With TASK on r2SCAN geometries, we obtain for Ge-site-doped SiGe (F-43m) with 3.7×10²⁰ Pb atoms per cm³ (1.56% of that sublattice) (neutral dopants arranged periodically in an ordered alloy, fixed undoped r2SCAN cell, without spin-orbit interaction) (remark: not checked against measurements) an E_V(doped) − E_V(undoped) with the host cores aligned of 0.030 eV, a Bloch spectral weight of the VB edge of 98 %, a Pb-projected weight of the valence-band edge of 2.1 %, a shift of the conduction band minimum on doping, referenced to the host atomic cores of -0.002 eV, a spectral weight P_Km(k) of the conduction band edge state of 99 % and a percentage contribution of lead to the conduction band minimum (CBM) of 1.1 %.